{"formula": "tetragonal ordered AgIn0.5Ga0.5S2", "sg": "I-4, no. 82", "xc": "MACE-MPA-0 (machine-learned potential)", "lowest optical phonon at the zone centre (negative if imaginary) [cm⁻¹]": 40.65}
{"formula": "tetragonal XeF2", "sg": "I4/mmm, no. 139", "case": "pressure: 6 GPa", "xc": "r2SCAN+D3(BJ)", "lowest optical phonon at the zone centre (negative if imaginary) [cm⁻¹]": 184.2}
{"formula": "rhombohedral LaAuO2", "sg": "R-3m, no. 166", "case": "(0001)-plane biaxial strain: +1%", "xc": "BLYP", "lowest optical phonon at the zone centre (negative if imaginary) [cm⁻¹]": 76.92}
{"formula": "hexagonal PtIr2Cu3", "sg": "P-6m2, no. 187", "case": "(0001)-plane biaxial strain: +0.75%", "xc": "GGA-PBEsol", "lowest optical phonon at the zone centre (negative if imaginary) [cm⁻¹]": 43.05}
{"formula": "tetragonal B2NP", "sg": "P-4m2, no. 115", "xc": "DFT-LDA", "lowest optical phonon at the zone centre (negative if imaginary) [cm⁻¹]": 408.2}
{"formula": "Ga2B2NAs3", "sg": "Cm", "xc": "HSE", "lowest optical phonon at the zone centre (negative if imaginary) [cm⁻¹]": -597.1}
{"formula": "tetragonal Cs2KMoBrF5", "sg": "I4mm, no. 107", "case": "(001)-plane biaxial strain: +1.5%", "xc": "CHGNet 0.3.0+D3(BJ) (machine-learned potential)", "lowest optical phonon at the zone centre (negative if imaginary) [cm⁻¹]": 30.80}
{"formula": "tetragonal Sr4SbBiO", "sg": "I4mm, no. 107", "xc": "GGA-PBEsol", "lowest optical phonon at the zone centre (negative if imaginary) [cm⁻¹]": 57.49}
{"formula": "orthorhombic W2Ru5Ag", "sg": "Amm2, no. 38", "xc": "GGA-PBEsol", "lowest optical phonon at the zone centre (negative if imaginary) [cm⁻¹]": 97.17, "electron-phonon coupling constant λ": 0.377, "electrons' mean free path at 300 K [nm]": 4.919}
{"formula": "trigonal GaAlBAs3", "sg": "P3m1, no. 156", "case": "pressure: 10 GPa", "xc": "GGA-PBEsol", "lowest optical phonon at the zone centre (negative if imaginary) [cm⁻¹]": 44.90}
{"formula": "BaBiAsO6", "sg": "P312", "xc": "MACE-MPA-0 (machine-learned potential)", "lowest optical phonon at the zone centre (negative if imaginary) [cm⁻¹]": 77.61}
{"formula": "tetragonal La5Ag", "sg": "P4/mmm, no. 123", "xc": "PET-OMat-S (machine-learned potential)", "lowest optical phonon at the zone centre (negative if imaginary) [cm⁻¹]": 40.19}
{"formula": "rhombohedral TlScF6", "sg": "R-3, no. 148", "case": "pressure: 20 GPa", "xc": "MACE-MPA-0 (machine-learned potential)", "lowest optical phonon at the zone centre (negative if imaginary) [cm⁻¹]": -59.03}
{"formula": "AlB2-type HfB2", "sg": "P6/mmm, no. 191", "xc": "rev-vdW-DF2", "lowest optical phonon at the zone centre (negative if imaginary) [cm⁻¹]": 437.2}
{"formula": "tetragonal RuAl2", "sg": "I4/mmm, no. 139", "case": "-2.25% uniaxial deformation along [110]", "xc": "DFT-LDA", "lowest optical phonon at the zone centre (negative if imaginary) [cm⁻¹]": 257.9}
{"formula": "orthorhombic ordered GaAs0.4Sb0.6", "sg": "Imm2, no. 44", "case": "fixed Al5As2Sb3 cell", "xc": "PET-OMat-S (machine-learned potential)", "lowest optical phonon at the zone centre (negative if imaginary) [cm⁻¹]": 46.03}